Relaxed structures from a DFT study of a Ga vacancy near the interface of HfO2 on GaN(0001)

They can include metastable forms and reference structures, such as a clean host or a free molecule. Learned potentials proposed many of the starting structures, and made any amorphous part.

A periodic cell (Ga74H4Hf36N75O73, charge +3), relaxed in HSE06:
262
Lattice="11.4785 0 0 -0.4415 11.47 0 0.3635 -0.1144 23.3649" pbc="T T T"
N 6.781 0.496 0.055
N 5.926 3.469 0.085
N 10.247 7.992 0.098
N 0.991 10.36 0.118
N 0.712 1.852 0.179
N 9.127 2.775 0.159
N 4.825 6.497 0.223
N 1.885 7.379 0.224
N 6.997 8.713 0.204
N 4.183 9.428 0.188
N 9.392 11.089 0.249
N 3.755 1.032 0.364
N 8.028 5.745 0.36
N 0.043 4.972 0.564
Ga 4.54 4.646 0.729
Ga 8.8 9.254 0.677
Ga 8.512 0.952 0.793
Ga 0.539 8.551 0.795
Ga 5.857 10.152 0.843
Ga 2.834 10.668 0.775
Ga 0.179 0.091 0.911
Ga 5.474 1.731 0.862
Ga 7.622 3.897 0.865
Ga 2.393 2.257 0.993
Ga 10.802 2.804 1.025
Ga 9.613 6.509 1.028
Ga 6.597 6.971 0.985
Ga 3.549 7.733 1.027
N 8.505 0.884 2.735
N 4.484 4.663 2.708
N 8.9 9.26 2.687
N 0.102 0.096 2.818
N 5.426 1.639 2.789
N 7.619 3.915 2.801
N 0.506 8.526 2.754
N 5.844 10.083 2.787
N 2.753 10.771 2.751
N 2.333 2.372 2.867
N 10.718 3.122 2.864
N 1.387 5.43 2.877
N 9.793 6.22 2.85
N 6.688 6.959 2.875
N 3.601 7.743 2.909
Ga 6.746 0.371 3.429
Ga 3.668 1.072 3.428
Ga 5.819 3.428 3.414
Ga 2.709 4.215 3.413
Ga 1.794 7.185 3.41
Ga 10.243 8.049 3.445
Ga 7.152 8.779 3.415
Ga 4.08 9.534 3.443
Ga 1.001 10.268 3.428
Ga 9.353 11.032 3.392
Ga 0.573 1.854 3.513
Ga 8.924 2.64 3.467
Ga 11.173 4.942 3.467
Ga 8.018 5.687 3.494
Ga 4.903 6.429 3.454
N 9.352 11.032 5.341
N 6.733 0.341 5.363
N 3.637 1.084 5.364
N 0.526 1.861 5.423
N 8.92 2.624 5.397
N 5.833 3.407 5.356
N 2.742 4.158 5.385
N 11.089 4.919 5.419
N 8.025 5.694 5.414
N 4.931 6.448 5.389
N 1.825 7.23 5.389
N 10.223 7.996 5.377
N 7.153 8.754 5.363
N 4.072 9.516 5.379
N 0.97 10.272 5.372
Ga 11.555 0.063 6
Ga 8.49 0.833 6.016
Ga 5.404 1.613 5.973
Ga 2.313 2.371 5.984
Ga 10.678 3.142 6.048
Ga 7.592 3.903 6.017
Ga 4.499 4.666 5.999
Ga 1.399 5.435 5.989
Ga 9.792 6.212 6.034
Ga 6.692 6.979 6.015
Ga 3.594 7.729 5.987
Ga 0.513 8.489 6.017
Ga 8.905 9.262 6.024
Ga 5.832 10.026 5.998
Ga 2.74 10.774 5.997
N 11.547 0.061 7.943
N 5.404 1.6 7.912
N 2.29 2.352 7.923
N 4.506 4.663 7.936
N 3.59 7.719 7.946
N 5.821 10.013 7.942
N 2.73 10.762 7.939
N 8.485 0.821 7.964
N 10.673 3.127 8.01
N 7.598 3.898 7.961
N 1.386 5.418 7.967
N 9.78 6.205 7.984
N 6.69 6.975 7.969
N 0.49 8.473 7.968
N 8.905 9.255 7.973
Ga 3.635 1.087 8.502
Ga 5.823 3.38 8.537
Ga 2.738 4.138 8.507
Ga 0.953 10.259 8.541
Ga 6.709 0.317 8.56
Ga 0.536 1.828 8.56
Ga 8.894 2.601 8.588
Ga 11.092 4.933 8.603
Ga 8.013 5.694 8.584
Ga 4.913 6.453 8.561
Ga 1.827 7.209 8.567
Ga 10.205 7.981 8.641
Ga 7.143 8.762 8.611
Ga 4.063 9.492 8.563
Ga 9.362 11.019 8.625
N 3.647 1.084 10.427
N 6.712 0.314 10.505
N 0.552 1.814 10.534
N 5.824 3.377 10.477
N 2.76 4.11 10.452
N 7.985 5.691 10.539
N 4.88 6.449 10.521
N 4.055 9.486 10.526
N 0.955 10.244 10.477
N 8.877 2.586 10.572
N 11.073 4.921 10.604
N 1.799 7.184 10.553
N 10.192 7.971 10.607
N 7.128 8.777 10.563
N 9.379 11.02 10.587
Ga 2.343 2.329 11.022
Ga 10.68 3.093 11.034
Ga 1.422 5.348 11.019
Ga 2.724 10.784 11.002
Ga 8.455 0.765 11.143
Ga 5.397 1.598 11.093
Ga 7.555 3.904 11.08
Ga 4.512 4.643 11.06
Ga 6.662 6.994 11.082
Ga 3.558 7.726 11.144
Ga 0.482 8.502 11.109
Ga 11.593 0.016 11.19
Ga 5.794 10.049 11.185
Ga 9.713 6.208 11.273
Ga 8.883 9.251 11.326
O 2.597 11.001 12.811
O 5.338 1.507 12.895
O 2.401 2.394 12.94
O 10.613 2.75 12.877
O 1.822 5.212 12.862
O 6.362 7.01 12.92
H 8.821 9.368 12.885
O 7.554 3.884 12.994
O 4.654 4.47 12.96
O 3.374 7.856 13.044
O 0.674 8.579 13.008
O 0.407 -0.045 13.068
O 8.354 0.711 13.08
O 9.376 6.277 13.083
O 5.695 10.124 13.075
Hf 8.832 2.588 13.853
Hf 1.544 6.979 13.854
Hf 0.568 1.744 13.969
Hf 3.036 4.007 14.04
Hf 5.198 8.295 14.031
Hf 4.039 0.749 14.08
Hf 6.282 5.263 14.076
Hf 1.374 10.14 14.275
Hf 7.063 11.064 14.573
O 4.801 6.406 14.8
O 11.47 6.067 14.882
O 6.942 9.021 14.872
Hf 9.418 6.103 14.984
O 2.005 0.74 15.069
O 9.492 3.998 15.122
O 3.241 10.395 15.109
O 1.363 3.235 15.182
O 10.483 1.555 15.276
O 4.001 2.493 15.33
O 2.473 5.616 15.292
O 5.723 0.388 15.423
O 7.435 6.291 15.483
O 1.696 8.125 15.515
O 7.899 1.762 15.554
O 6.291 4 15.663
O -0.04 10.045 15.697
O 8.597 10.617 15.872
O 4.554 8.533 16.041
O 9.644 7.831 16.178
Hf 0.75 4.843 16.341
Hf 3.634 6.859 16.446
Hf 10.733 -0.024 16.624
Hf 5.982 2.198 16.566
Hf 7.833 8.684 16.632
Hf 4.343 10.464 16.833
Hf 2.548 2.044 16.866
Hf 9.199 2.876 16.917
Hf 0.085 8.423 16.997
O 4.814 5.446 17.122
O 6.342 10.067 17.134
O 8.998 5.097 17.183
O 2.302 4.098 17.38
Hf 6.851 5.222 17.442
O 0.835 1.186 17.451
O 11.105 3.652 17.519
O 0.134 6.321 17.611
O 3.484 0.421 17.669
O 7.376 3.148 17.768
O 7.096 7.223 17.939
O 9.852 1.249 18.019
O 4.456 2.786 17.953
O 5.949 0.683 18.149
O 1.606 8.923 18.099
O 10.538 9.973 18.087
O 3.098 6.632 18.452
Hf 3.708 4.665 18.722
O 8.153 9.396 18.704
O 4.377 9.581 18.687
Hf 10.112 5.332 18.772
Hf 11.59 2.096 19.111
Hf 6.345 10.408 19.152
O 5.652 4.912 19.266
Hf 4.386 1.255 19.447
O 2.268 2.485 19.356
O 9.923 7.242 19.401
O 8.101 5.334 19.54
Hf 2.896 8.496 19.466
O 10.027 3.425 19.586
Hf 7.84 7.485 19.837
Hf 9.631 10.331 19.877
O 11.418 0.49 20.33
O 8.296 0.024 20.363
O 6.335 8.81 20.441
O 5.643 0.023 20.592
O 5.549 2.572 20.623
O 2.537 9.942 20.741
Hf 6.673 4.43 20.823
O 3.101 4.649 20.755
O 1.241 7.198 20.771
O 11.287 9.56 20.913
O 4.013 7.504 21.032
O 8.994 8.738 21.096
O 3 1.062 21.213
O 8.067 3.002 21.2
O 0.402 3.087 21.177
Hf 10.753 7.632 21.277
Hf 7.022 1.192 21.416
O 10.256 5.545 21.442
O 6.849 6.431 21.408
Hf 2.323 2.91 21.494
Hf 1.158 10.952 21.468
Hf 9.978 3.622 21.572
Hf 2.634 6.395 21.843
Hf 5.661 8.031 22.135
H 9.787 11.038 22.601
H 4.039 0.953 22.712
H 8.344 5.83 22.728
N 1.112 5.154 23.137
O 3.282 3.667 23.301

A periodic cell (Ga74H4Hf36N75O73, charge +3), relaxed in HSE06:
262
Lattice="11.4785 0 0 -0.4415 11.47 0 0.3635 -0.1144 23.3649" pbc="T T T"
N 6.782 0.496 0.056
N 5.927 3.469 0.086
N 10.248 7.992 0.099
N 0.992 10.361 0.119
N 0.713 1.852 0.18
N 9.127 2.775 0.16
N 4.825 6.497 0.224
N 1.886 7.38 0.226
N 6.997 8.713 0.205
N 4.184 9.428 0.189
N 9.393 11.089 0.25
N 3.756 1.032 0.365
N 8.029 5.745 0.361
N 0.044 4.973 0.565
Ga 4.541 4.646 0.73
Ga 8.801 9.254 0.678
Ga 8.513 0.953 0.794
Ga 0.54 8.552 0.796
Ga 5.858 10.152 0.844
Ga 2.834 10.668 0.776
Ga 0.18 0.092 0.912
Ga 5.475 1.731 0.863
Ga 7.623 3.897 0.866
Ga 2.393 2.257 0.993
Ga 10.803 2.804 1.026
Ga 9.614 6.509 1.029
Ga 6.598 6.971 0.985
Ga 3.55 7.733 1.028
N 8.505 0.884 2.736
N 4.485 4.663 2.709
N 8.901 9.26 2.688
N 0.103 0.096 2.819
N 5.427 1.639 2.79
N 7.62 3.915 2.802
N 0.507 8.526 2.755
N 5.845 10.083 2.788
N 2.754 10.771 2.752
N 2.334 2.372 2.868
N 10.719 3.122 2.865
N 1.388 5.43 2.878
N 9.793 6.22 2.851
N 6.688 6.959 2.876
N 3.602 7.743 2.91
Ga 6.747 0.371 3.43
Ga 3.669 1.072 3.429
Ga 5.82 3.428 3.415
Ga 2.71 4.215 3.414
Ga 1.795 7.185 3.411
Ga 10.244 8.05 3.445
Ga 7.153 8.78 3.416
Ga 4.081 9.534 3.444
Ga 1.002 10.268 3.429
Ga 9.354 11.032 3.393
Ga 0.573 1.855 3.514
Ga 8.925 2.64 3.468
Ga 11.174 4.942 3.468
Ga 8.019 5.687 3.495
Ga 4.904 6.429 3.455
N 9.353 11.032 5.342
N 6.734 0.342 5.364
N 3.638 1.084 5.365
N 0.527 1.861 5.424
N 8.921 2.624 5.398
N 5.834 3.407 5.357
N 2.742 4.158 5.386
N 11.09 4.919 5.42
N 8.026 5.694 5.415
N 4.932 6.448 5.39
N 1.826 7.23 5.39
N 10.224 7.996 5.378
N 7.154 8.755 5.364
N 4.073 9.516 5.38
N 0.971 10.273 5.373
Ga 11.556 0.063 6.001
Ga 8.491 0.833 6.017
Ga 5.405 1.613 5.974
Ga 2.314 2.372 5.985
Ga 10.679 3.143 6.049
Ga 7.593 3.903 6.018
Ga 4.5 4.666 6
Ga 1.4 5.436 5.99
Ga 9.793 6.212 6.035
Ga 6.692 6.979 6.016
Ga 3.594 7.729 5.988
Ga 0.514 8.489 6.018
Ga 8.906 9.262 6.025
Ga 5.833 10.026 5.999
Ga 2.741 10.774 5.998
N 11.548 0.061 7.944
N 5.404 1.6 7.912
N 2.291 2.353 7.924
N 4.507 4.663 7.937
N 3.591 7.72 7.947
N 5.822 10.013 7.943
N 2.731 10.762 7.94
N 8.486 0.821 7.965
N 10.674 3.127 8.011
N 7.599 3.898 7.962
N 1.387 5.418 7.968
N 9.78 6.206 7.985
N 6.691 6.975 7.97
N 0.491 8.473 7.969
N 8.906 9.255 7.974
Ga 3.636 1.087 8.503
Ga 5.824 3.381 8.539
Ga 2.739 4.138 8.508
Ga 0.954 10.259 8.542
Ga 6.71 0.317 8.561
Ga 0.537 1.829 8.561
Ga 8.895 2.601 8.589
Ga 11.093 4.933 8.604
Ga 8.014 5.694 8.585
Ga 4.914 6.453 8.562
Ga 1.828 7.209 8.568
Ga 10.206 7.981 8.642
Ga 7.143 8.762 8.612
Ga 4.064 9.492 8.564
Ga 9.363 11.02 8.626
N 3.648 1.084 10.428
N 6.713 0.314 10.506
N 0.553 1.814 10.534
N 5.825 3.378 10.478
N 2.761 4.11 10.453
N 7.985 5.692 10.54
N 4.88 6.449 10.522
N 4.056 9.486 10.527
N 0.956 10.244 10.477
N 8.878 2.586 10.573
N 11.074 4.921 10.605
N 1.8 7.185 10.554
N 10.193 7.971 10.608
N 7.129 8.777 10.564
N 9.38 11.02 10.588
Ga 2.344 2.329 11.023
Ga 10.681 3.094 11.035
Ga 1.423 5.348 11.02
Ga 2.725 10.784 11.003
Ga 8.456 0.765 11.144
Ga 5.397 1.598 11.094
Ga 7.556 3.904 11.081
Ga 4.513 4.643 11.061
Ga 6.663 6.994 11.083
Ga 3.559 7.726 11.145
Ga 0.483 8.502 11.11
Ga 11.593 0.016 11.191
Ga 5.795 10.049 11.186
Ga 9.714 6.208 11.274
Ga 8.883 9.251 11.327
O 2.598 11.001 12.812
O 5.339 1.507 12.896
O 2.401 2.394 12.941
O 10.613 2.751 12.879
O 1.823 5.213 12.863
O 6.362 7.011 12.921
H 8.822 9.368 12.886
O 7.555 3.884 12.995
O 4.655 4.47 12.961
O 3.375 7.856 13.045
O 0.675 8.58 13.009
O 0.408 -0.045 13.069
O 8.354 0.711 13.081
O 9.377 6.277 13.084
O 5.696 10.124 13.076
Hf 8.833 2.588 13.854
Hf 1.545 6.98 13.855
Hf 0.569 1.744 13.97
Hf 3.037 4.007 14.041
Hf 5.198 8.296 14.032
Hf 4.04 0.749 14.081
Hf 6.283 5.263 14.077
Hf 1.375 10.14 14.276
Hf 7.063 11.064 14.575
O 4.802 6.406 14.801
O 11.471 6.068 14.883
O 6.943 9.021 14.873
Hf 9.419 6.103 14.985
O 2.006 0.741 15.07
O 9.493 3.999 15.123
O 3.242 10.395 15.11
O 1.364 3.236 15.183
O 10.484 1.556 15.277
O 4.002 2.493 15.331
O 2.473 5.616 15.293
O 5.723 0.388 15.425
O 7.436 6.292 15.484
O 1.697 8.125 15.516
O 7.9 1.763 15.555
O 6.292 4 15.664
O -0.039 10.046 15.698
O 8.598 10.617 15.873
O 4.554 8.533 16.042
O 9.645 7.832 16.179
Hf 0.751 4.843 16.342
Hf 3.635 6.859 16.447
Hf 10.734 -0.023 16.625
Hf 5.983 2.199 16.567
Hf 7.834 8.684 16.633
Hf 4.344 10.465 16.834
Hf 2.549 2.044 16.867
Hf 9.2 2.877 16.918
Hf 0.086 8.424 16.998
O 4.814 5.446 17.123
O 6.343 10.067 17.135
O 8.999 5.098 17.184
O 2.302 4.098 17.381
Hf 6.852 5.223 17.443
O 0.836 1.187 17.452
O 11.105 3.652 17.52
O 0.134 6.322 17.611
O 3.484 0.421 17.67
O 7.377 3.148 17.769
O 7.096 7.223 17.94
O 9.853 1.249 18.02
O 4.456 2.786 17.954
O 5.95 0.684 18.15
O 1.607 8.924 18.1
O 10.539 9.974 18.088
O 3.098 6.632 18.453
Hf 3.709 4.666 18.723
O 8.154 9.397 18.706
O 4.378 9.581 18.689
Hf 10.113 5.332 18.773
Hf 11.591 2.097 19.113
Hf 6.345 10.408 19.153
O 5.652 4.912 19.267
Hf 4.386 1.256 19.448
O 2.269 2.485 19.357
O 9.924 7.242 19.401
O 8.102 5.335 19.541
Hf 2.897 8.496 19.468
O 10.027 3.425 19.587
Hf 7.841 7.485 19.838
Hf 9.632 10.331 19.878
O 11.419 0.49 20.331
O 8.297 0.024 20.364
O 6.336 8.811 20.442
O 5.644 0.024 20.593
O 5.55 2.572 20.624
O 2.538 9.943 20.742
Hf 6.674 4.43 20.824
O 3.102 4.65 20.756
O 1.242 7.198 20.772
O 11.288 9.56 20.913
O 4.013 7.504 21.034
O 8.995 8.739 21.098
O 3.001 1.062 21.214
O 8.068 3.002 21.201
O 0.403 3.087 21.178
Hf 10.754 7.633 21.277
Hf 7.022 1.193 21.417
O 10.257 5.545 21.442
O 6.85 6.431 21.409
Hf 2.324 2.911 21.495
Hf 1.159 10.952 21.469
Hf 9.979 3.623 21.573
Hf 2.635 6.395 21.844
Hf 5.662 8.031 22.136
H 9.788 11.038 22.602
H 4.04 0.954 22.713
H 8.345 5.83 22.729
N 1.112 5.155 23.138
O 3.283 3.667 23.302

A periodic cell (Ga74H4Hf36N75O73, charge +2, net moment 1 μB), relaxed in HSE06:
262
Lattice="11.4785 0 0 -0.4415 11.47 0 0.3635 -0.1144 23.3649" pbc="T T T"
N 6.796 0.494 0.059
N 9.135 2.757 0.142
N 5.941 3.469 0.083
N 10.267 7.978 0.074
N 1 10.375 0.111
N 0.741 1.889 0.158
N 7.016 8.711 0.202
N 4.198 9.427 0.197
N 9.412 11.08 0.248
N 11.206 4.929 0.321
N 8.084 5.736 0.342
N 4.864 6.496 0.251
N 1.907 7.369 0.268
N 3.773 1.032 0.374
Ga 4.558 4.649 0.737
Ga 8.83 9.222 0.674
Ga 8.544 0.96 0.781
Ga 7.647 3.893 0.848
Ga 0.553 8.552 0.782
Ga 5.882 10.147 0.837
Ga 2.845 10.668 0.772
Ga 0.189 0.13 0.896
Ga 5.493 1.73 0.867
Ga 2.417 2.267 1.002
Ga 10.852 2.941 0.973
Ga 9.781 6.379 0.963
Ga 6.659 6.964 0.975
Ga 3.57 7.726 1.042
N 8.523 0.884 2.73
N 4.508 4.662 2.719
N 8.92 9.262 2.686
N 0.121 0.106 2.807
N 5.444 1.641 2.795
N 10.737 3.135 2.847
N 7.64 3.917 2.791
N 9.822 6.218 2.836
N 0.521 8.531 2.751
N 5.863 10.084 2.787
N 2.769 10.772 2.754
N 2.352 2.374 2.876
N 1.415 5.433 2.888
N 6.715 6.958 2.873
N 3.627 7.745 2.924
Ga 6.769 0.372 3.424
Ga 3.684 1.073 3.429
Ga 8.953 2.643 3.447
Ga 5.845 3.431 3.413
Ga 2.729 4.22 3.415
Ga 1.812 7.187 3.402
Ga 10.255 8.037 3.423
Ga 7.173 8.778 3.407
Ga 4.1 9.537 3.442
Ga 1.012 10.272 3.418
Ga 9.372 11.034 3.378
Ga 0.58 1.867 3.497
Ga 11.197 4.948 3.457
Ga 8.057 5.692 3.474
Ga 4.932 6.43 3.45
N 9.369 11.033 5.336
N 6.75 0.342 5.364
N 3.653 1.085 5.368
N 0.54 1.864 5.415
N 8.938 2.625 5.388
N 5.853 3.406 5.359
N 2.762 4.157 5.394
N 11.108 4.92 5.42
N 8.045 5.694 5.405
N 4.951 6.448 5.391
N 1.842 7.235 5.392
N 10.239 7.995 5.369
N 7.169 8.755 5.362
N 4.089 9.519 5.383
N 0.984 10.276 5.368
Ga 0.091 0.067 5.993
Ga 8.507 0.836 6.008
Ga 5.421 1.613 5.973
Ga 2.326 2.372 5.98
Ga 10.694 3.145 6.042
Ga 7.613 3.905 6.01
Ga 4.519 4.666 5.999
Ga 1.416 5.438 5.981
Ga 9.81 6.213 6.027
Ga 6.713 6.977 6.009
Ga 3.611 7.729 5.983
Ga 0.526 8.49 6.009
Ga 8.923 9.262 6.016
Ga 5.85 10.027 5.997
Ga 2.754 10.774 5.995
N 11.558 0.063 7.941
N 5.416 1.599 7.916
N 2.301 2.351 7.925
N 4.521 4.661 7.941
N 3.604 7.719 7.947
N 5.834 10.012 7.945
N 2.742 10.762 7.939
N 8.497 0.822 7.961
N 10.684 3.127 8.01
N 7.612 3.897 7.96
N 1.399 5.418 7.967
N 9.791 6.205 7.984
N 6.704 6.972 7.97
N 0.501 8.473 7.966
N 8.917 9.255 7.972
Ga 3.646 1.086 8.504
Ga 5.838 3.38 8.542
Ga 2.75 4.138 8.506
Ga 0.964 10.259 8.538
Ga 6.722 0.316 8.563
Ga 0.547 1.83 8.561
Ga 8.906 2.601 8.587
Ga 11.104 4.933 8.601
Ga 8.026 5.692 8.586
Ga 4.927 6.452 8.563
Ga 1.839 7.21 8.563
Ga 10.217 7.979 8.638
Ga 7.155 8.759 8.611
Ga 4.075 9.492 8.564
Ga 9.373 11.02 8.623
N 3.654 1.082 10.431
N 6.72 0.311 10.511
N 0.559 1.815 10.537
N 5.835 3.374 10.484
N 2.768 4.109 10.454
N 7.993 5.687 10.545
N 4.888 6.446 10.525
N 4.061 9.485 10.529
N 0.963 10.244 10.475
N 8.884 2.583 10.572
N 11.081 4.92 10.607
N 1.807 7.184 10.55
N 10.2 7.969 10.607
N 7.135 8.772 10.567
N 9.384 11.02 10.589
Ga 2.351 2.33 11.027
Ga 10.684 3.093 11.039
Ga 1.431 5.348 11.023
Ga 2.731 10.783 11.01
Ga 5.403 1.594 11.101
Ga 7.566 3.899 11.095
Ga 4.519 4.639 11.067
Ga 6.669 6.989 11.092
Ga 3.564 7.724 11.149
Ga 0.491 8.501 11.107
Ga 11.599 0.015 11.189
Ga 8.462 0.765 11.155
Ga 5.801 10.044 11.191
Ga 9.721 6.207 11.281
Ga 8.891 9.249 11.326
O 2.594 10.999 12.819
O 5.333 1.492 12.902
O 2.406 2.399 12.946
O 10.608 2.754 12.882
O 1.824 5.217 12.868
O 6.361 6.995 12.929
H 8.831 9.362 12.885
O 7.565 3.873 13.01
O 4.65 4.457 12.966
O 3.374 7.852 13.048
O 0.674 8.58 13.005
O 0.405 -0.045 13.065
O 8.345 0.711 13.095
O 9.379 6.274 13.091
O 5.696 10.109 13.08
Hf 8.844 2.578 13.891
Hf 1.533 6.982 13.867
Hf 0.57 1.746 13.968
Hf 5.194 8.278 14.043
Hf 4.027 0.752 14.094
Hf 3.031 4.014 14.058
Hf 6.278 5.243 14.093
Hf 1.366 10.136 14.288
Hf 7.042 11.064 14.587
O 4.792 6.389 14.808
O 11.46 6.068 14.888
O 6.931 9.019 14.885
Hf 9.406 6.103 14.998
O 1.995 0.74 15.073
O 3.229 10.399 15.121
O 1.351 3.242 15.182
O 9.497 3.998 15.153
O 10.48 1.547 15.258
O 3.986 2.496 15.344
O 2.458 5.626 15.305
O 5.708 0.392 15.435
O 7.425 6.277 15.487
O 1.673 8.141 15.512
O 7.896 1.766 15.588
O 6.283 3.989 15.678
O -0.054 10.047 15.703
O 8.582 10.622 15.873
O 4.537 8.525 16.042
O 9.627 7.834 16.175
Hf 0.729 4.844 16.354
Hf 3.632 6.845 16.47
Hf 10.721 -0.014 16.622
Hf 5.966 2.195 16.592
Hf 7.825 8.701 16.649
Hf 2.534 2.047 16.889
Hf 4.321 10.458 16.853
Hf 9.177 2.898 16.969
Hf 0.063 8.427 17.018
O 4.803 5.434 17.14
O 6.321 10.077 17.138
O 8.984 5.102 17.21
O 0.818 1.185 17.449
O 2.291 4.106 17.378
O 11.101 3.655 17.542
Hf 6.839 5.23 17.478
O 0.12 6.322 17.622
O 3.464 0.419 17.681
O 7.348 3.149 17.801
O 7.064 7.241 17.937
O 9.834 1.242 18.018
O 4.439 2.786 17.969
O 1.595 8.899 18.11
O 10.516 9.978 18.084
O 5.916 0.679 18.168
O 3.082 6.62 18.468
O 8.122 9.415 18.709
O 4.359 9.552 18.691
Hf 3.674 4.652 18.756
Hf 10.098 5.356 18.821
Hf 11.57 2.1 19.116
Hf 6.31 10.408 19.168
O 2.26 2.483 19.35
O 5.611 4.922 19.297
O 9.887 7.297 19.347
Hf 4.344 1.268 19.479
O 8.047 5.349 19.513
Hf 2.87 8.476 19.505
O 9.96 3.396 19.561
Hf 7.814 7.497 19.838
Hf 9.609 10.341 19.877
O 11.396 0.484 20.322
O 8.271 0.028 20.367
O 6.303 8.803 20.449
O 5.616 0.028 20.611
O 5.53 2.575 20.633
O 2.526 10.005 20.693
Hf 6.644 4.432 20.845
O 3.052 4.645 20.774
O 1.226 7.261 20.76
O 11.269 9.575 20.91
O 0.349 3.042 21.119
O 3.962 7.479 21.081
O 8.974 8.749 21.095
O 2.971 1.104 21.246
O 8.045 3.009 21.197
O 10.222 5.549 21.226
Hf 10.734 7.655 21.263
Hf 7.004 1.195 21.428
O 6.849 6.431 21.416
Hf 1.143 10.974 21.467
Hf 2.263 2.936 21.57
Hf 9.952 3.625 21.55
Hf 2.534 6.372 21.889
Hf 5.631 8.008 22.148
H 9.801 11.022 22.599
H 4.048 0.966 22.723
H 8.371 5.826 22.713
N 0.929 5.066 22.92
O 3.32 3.668 23.325
